r2SCAN meta-GGA run on monoclinic Nb2CuO6 finished: energy offset ΔE to the next same-spin valence band = 0.00 eV